## TiPt2S5Se [Cm], +1.5% uniaxial strain along [100]
rev-vdW-DF2 results
volume: 19.4 Å³/atom

## W2MoSe6 [P-6m2, No. 187], biaxial ε_∥ = -1.5%, (0001) plane
vdW-DF3-opt1 results
calculated band gap: 1.10 eV